optB88-vdW//rev-vdW-DF2 gives the step in which adsorbed C₂H₅ and adsorbed O react to give adsorbed C₂H₄ and adsorbed OH on Ir(111) (remark: the same calculation in rev-vdW-DF2 missed its lab check) an activation energy relative to the separately adsorbed reactants of 1.29 eV.

rev-vdW-DF2 gives the reaction of adsorbed Zn(C₂H₅)₂F with adsorbed MoO₂F to form adsorbed MoO₂(C₂H₅)F and Zn(C₂H₅)F on Mo(110) (remark: this method missed its lab check; a bond is so stretched that an adsorbate may be little more than its pieces; the barrier may be far too high, as the path may not begin at the reactant's lowest pose; only an estimate, as no saddle converged) an activation energy relative to the separately adsorbed reactants of 1.16 eV.

r2SCAN+rVV10//rev-vdW-DF2 predicts that the step in which adsorbed CH₂C(O)CHCHCHC and adsorbed O react to give adsorbed CH₂C(O)CCHCHC and adsorbed OH on Rh(211) (remark: the same calculation in rev-vdW-DF2 missed its lab check; the slab's lower magnetic state isn't used) has an activation energy relative to the separately adsorbed reactants of 1.14 eV.

r2SCAN+rVV10//rev-vdW-DF2 predicts that the reaction Ru(CH2CHCH2)2(cod)* + O* → Ru(cyclo[CCH2CH2CHCHCH2CH2CH])(CH2CHCH2)2* + OH* on Ru(0001) (cod: 1,5-cyclooctadiene) (remark: the same calculation in rev-vdW-DF2 missed its lab check) has an activation energy relative to the separately adsorbed reactants of 1.45 eV.

optB88-vdW//rev-vdW-DF2 gives the reaction Al(CH3)2Cl* + TiCl4* → Al(CH3)2Cl2* + TiCl3* on Al-terminated γ-TiAl(110) (remark: the same calculation in rev-vdW-DF2 missed its lab check; only an estimate, as no saddle converged) an activation energy relative to the separately adsorbed reactants of 0.85 eV.

rev-vdW-DF2 gives the formation of Al(N(CH₃)₂)3F* and IrF₅* from Al(N(CH₃)₂)3* and IrF₆* on the Al/Ir termination of IrAl(110) (remark: this method missed its lab check; the surface itself rearranges; only an estimate, as no saddle converged; the top lies below the separated reactants or products) an activation energy relative to the separately adsorbed reactants of -0.17 eV.

rev-vdW-DF2 gives the surface step Ti(NH)F₄* + H* → Ti(NH)F₃* + HF* on the N/Ti-terminated (100) face of TiN (remark: this method missed its lab check; a reactant or product has no intact minimum) an activation energy relative to the separately adsorbed reactants of 1.32 eV.

r2SCAN+rVV10//rev-vdW-DF2 gives the reaction Co(Me-amd)* + H* → Co* + HMe-amd* on Si-terminated CoSi2(111) (HMe-amd: N,N'-dimethylacetamidine, Me-amd: N,N'-dimethylacetamidinate) (remark: the same calculation in rev-vdW-DF2 missed its lab check; only an estimate, as no saddle converged) an activation energy relative to the separately adsorbed reactants of 0.99 eV.

optB88-vdW//rev-vdW-DF2 predicts that the Al(CH₃)₂Cl₂ + CoCl → Al(CH₃)Cl₂ + Co(CH₃)Cl reaction with all species adsorbed on Al/Co-terminated CoAl(110) (remark: the same calculation in rev-vdW-DF2 missed its lab check; a bond is so stretched that an adsorbate may be little more than its pieces; a pose with a barely broken bond is lower; the program warned about an electronic state; further bonds break past the saddle) has an activation energy relative to the separately adsorbed reactants of 0.81 eV.

r2SCAN+rVV10//rev-vdW-DF2 gives the reaction H2* + Cl* → HCl* + H* on Al-terminated Al3Ta(110) (remark: the same calculation in rev-vdW-DF2 missed its lab check) an activation energy relative to the separately adsorbed reactants of 1.48 eV.

optB88-vdW//rev-vdW-DF2 gives the TiSi(210) surface step from TiBr₂* + H* to TiBr* + HBr* (reaction on the Si-terminated slab, bulk cell b < c < a) (remark: the same calculation in rev-vdW-DF2 missed its lab check; the saddle is mainly another motion than the bond's breaking) an activation energy relative to the separately adsorbed reactants of 2.57 eV.

optB88-vdW//rev-vdW-DF2 gives the reaction MoI4* + Si* → MoI3* + SiI* on Si-terminated hexagonal MoSi2(10-11) (remark: the same calculation in rev-vdW-DF2 missed its lab check; the surface itself rearranges; a lower path, on which other bonds change too, may exist) an activation energy relative to the separately adsorbed reactants of 0.70 eV.